Computed values

Q: What does HSE06 hybrid DFT give for Mg6Pt5Ag(001) (space group P2/m, no. 10) (20.5 Å film)?
A: The calculated band gap E_g is 0.0 eV.

Q: What does HSE06 hybrid DFT give for Ta2MnRu (space group P4/mmm, no. 123)?
A: The average DOS within approximately ±0.2 eV of the Fermi level is 0.259 states/eV per atom and the largest on-site spin moment is 0.004 Bohr magnetons.